DFT results

| Crystal | Case | Method | Remark | Result |
|---|---|---|---|---|
| O_i near the o-HfO2(100)/a-SiO2 interface | 1.2 Å from interface 1 in a-SiO2, bonded to 2 O for q = +2 and to 1 Hf + 1 Si for q = -2 | r²SCAN | one site in one model; a metastable level in HSE06; not converged with the cell's size; the same calculation in HSE06 missed its lab check | trap energy above the o-HfO2 valence band maximum, -1/-2 transition 1.50 eV |
| H_i near the o-HfO2(100)/a-Al2O3 interface | 0.2 Å deep in the amorphous Al2O3 measured from interface #1, number of bonds: 1 to O for charge +1 e, 2 to Al for charge -1 e | HSE | one site in one model; a metastable level; the H stays a proton, with its electrons on the stack's own atoms; its depth differs with its charge; this method missed its lab check | trap energy above the o-HfO2 valence band maximum, 0/-1 transition 2.63 eV; (0/-1) CTL below the CBM of orthorhombic HfO2 3.40 eV; Et − Ev (0/-1), a-Al2O3 2.28 eV; energy from the 0/-1 transition level up to the amorphous Al2O3 CBM 3.15 eV |